{"formula": "monoclinic cesium rubidium osmium oxide (Cs3Rb2OsO6)", "sg": "C2/m", "xc": "r2SCAN meta-GGA", "electron DOS effective mass [m_0]": 3.6, "effective density of states for electrons at T = 300 K [cm^-3]": 1.7e+20, "E(next same-spin CB) − E(lowest CB) [eV]": 0.03, "spin splitting between the conduction band edges [eV]": 0.19, "effective mass of a hole (m*_h) [m_0]": 7.7, "m_dh* [m_0]": 6.6}
{"formula": "C6H7ClN2O2", "sg": "P-1", "xc": "r2SCAN+rVV10", "electron DOS effective mass [m_0]": 4.0, "effective density of states for electrons at T = 300 K [cm^-3]": 2e+20, "ΔE to next CB [eV]": 0.27, "effective mass of a hole (m*_h) [m_0]": 4.1, "m_dh* [m_0]": 6.8, "effective DOS N_v (T = 300 K) [cm^-3]": 4.4e+20}
{"formula": "monoclinic sodium uranium bromide (NaUBr5)", "sg": "C2/c", "xc": "r2SCAN+U", "electron DOS effective mass [m_0]": 15, "effective density of states for electrons at T = 300 K [cm^-3]": 1.4e+21, "E(next same-spin CB) − E(lowest CB) [eV]": 0.24, "m_dh* [m_0]": 16, "effective DOS N_v (T = 300 K) [cm^-3]": 1.6e+21, "ΔE to next VB (same spin) [eV]": 0.02}
{"formula": "rhombohedral PdSiF6", "sg": "R-3", "xc": "r2SCAN meta-GGA", "electron DOS effective mass [m_0]": 17, "effective density of states for electrons at T = 300 K [cm^-3]": 1.7e+21, "E(next same-spin CB) − E(lowest CB) [eV]": 0.01, "spin splitting between the conduction band edges [eV]": 3.36, "effective mass of a hole (m*_h) [m_0]": 18, "m_dh* [m_0]": 18}
{"formula": "trigonal thallium lanthanum bromide (TlLaBr)", "sg": "P-3m1", "xc": "r2SCAN+rVV10", "electron DOS effective mass [m_0]": 1.9, "effective density of states for electrons at T = 300 K [cm^-3]": 6.3e+19, "ΔE to next CB [eV]": 0.64, "effective mass of a hole (m*_h) [m_0]": 0.76, "m_dh* [m_0]": 0.70, "effective DOS N_v (T = 300 K) [cm^-3]": 1.5e+19}
{"formula": "monoclinic TlBiP2Se6", "sg": "P2_1/c", "xc": "r2SCAN+rVV10", "electron DOS effective mass [m_0]": 2.0, "effective density of states for electrons at T = 300 K [cm^-3]": 7.4e+19, "ΔE to next CB [eV]": 0.05, "effective mass of a hole (m*_h) [m_0]": 1.0, "m_dh* [m_0]": 1.8, "effective DOS N_v (T = 300 K) [cm^-3]": 6e+19}
{"formula": "triclinic zinc indium chromium oxide (ZnIn2CrO6)", "sg": "P1", "xc": "r2SCAN+U", "electron DOS effective mass [m_0]": 7.5, "effective density of states for electrons at T = 300 K [cm^-3]": 5.2e+20, "E(next same-spin CB) − E(lowest CB) [eV]": 1.62, "spin splitting between the conduction band edges [eV]": 1.60, "effective mass of a hole (m*_h) [m_0]": 4.5, "m_dh* [m_0]": 5.3}
{"formula": "monoclinic MgF2·2H2O", "sg": "C2/m", "xc": "r2SCAN+rVV10", "electron DOS effective mass [m_0]": 0.52, "effective density of states for electrons at T = 300 K [cm^-3]": 9.3e+18, "ΔE to next CB [eV]": 4.08, "effective mass of a hole (m*_h) [m_0]": 3.0, "m_dh* [m_0]": 7.3, "effective DOS N_v (T = 300 K) [cm^-3]": 4.9e+20}
{"formula": "ZnRe2O8", "sg": "P-3m1", "xc": "r2SCAN+rVV10", "electron DOS effective mass [m_0]": 11, "effective density of states for electrons at T = 300 K [cm^-3]": 8.8e+20, "ΔE to next CB [eV]": 0.00, "effective mass of a hole (m*_h) [m_0]": 3.2, "m_dh* [m_0]": 7.5, "effective DOS N_v (T = 300 K) [cm^-3]": 5.1e+20}
{"formula": "monoclinic Mn3(PO4)2", "sg": "P2_1/c", "xc": "r2SCAN+U", "electron DOS effective mass [m_0]": 0.51, "effective density of states for electrons at T = 300 K [cm^-3]": 9.1e+18, "E(next same-spin CB) − E(lowest CB) [eV]": 0.89, "effective mass of a hole (m*_h) [m_0]": 2.8, "m_dh* [m_0]": 3.2, "effective DOS N_v (T = 300 K) [cm^-3]": 1.4e+20}
{"formula": "Na2CaNiF6", "sg": "P21/c", "xc": "r2SCAN+U", "electron DOS effective mass [m_0]": 20, "effective density of states for electrons at T = 300 K [cm^-3]": 2.3e+21, "E(next same-spin CB) − E(lowest CB) [eV]": 0.00, "spin splitting between the conduction band edges [eV]": 0.38, "effective mass of a hole (m*_h) [m_0]": 35, "m_dh* [m_0]": 21}
{"formula": "triclinic cesium manganese tin oxide (CsMnSn3O8)", "sg": "P1", "xc": "r2SCAN+U", "electron DOS effective mass [m_0]": 0.38, "effective density of states for electrons at T = 300 K [cm^-3]": 5.9e+18, "E(next same-spin CB) − E(lowest CB) [eV]": 0.37, "effective mass of a hole (m*_h) [m_0]": 7.0, "m_dh* [m_0]": 7.5, "effective DOS N_v (T = 300 K) [cm^-3]": 5.1e+20}
{"formula": "Y3PS6", "sg": "Cmc21", "xc": "r2SCAN meta-GGA", "electron DOS effective mass [m_0]": 1.2, "effective density of states for electrons at T = 300 K [cm^-3]": 3.4e+19, "ΔE to next CB [eV]": 0.18, "effective mass of a hole (m*_h) [m_0]": 1.3, "m_dh* [m_0]": 3.0, "effective DOS N_v (T = 300 K) [cm^-3]": 1.3e+20}
{"formula": "rhombohedral scandium rhodium oxide (Sc3RhO6)", "sg": "R-3", "xc": "r2SCAN meta-GGA", "electron DOS effective mass [m_0]": 6.7, "effective density of states for electrons at T = 300 K [cm^-3]": 4.3e+20, "ΔE to next CB [eV]": 0.00, "effective mass of a hole (m*_h) [m_0]": 3.7, "m_dh* [m_0]": 7.6, "effective DOS N_v (T = 300 K) [cm^-3]": 5.3e+20}
{"formula": "triclinic C18H30Br2N6O8", "sg": "P-1", "xc": "r2SCAN+rVV10", "electron DOS effective mass [m_0]": 4.6, "effective density of states for electrons at T = 300 K [cm^-3]": 2.4e+20, "ΔE to next CB [eV]": 0.18, "effective mass of a hole (m*_h) [m_0]": 43, "m_dh* [m_0]": 16, "effective DOS N_v (T = 300 K) [cm^-3]": 1.5e+21}
{"formula": "monoclinic potassium cadmium aluminum fluoride (KCd2AlF8)", "sg": "P2/m", "xc": "r2SCAN meta-GGA", "electron DOS effective mass [m_0]": 0.56, "effective density of states for electrons at T = 300 K [cm^-3]": 1e+19, "ΔE to next CB [eV]": 2.85, "effective mass of a hole (m*_h) [m_0]": 3.2, "m_dh* [m_0]": 6.2, "effective DOS N_v (T = 300 K) [cm^-3]": 3.9e+20}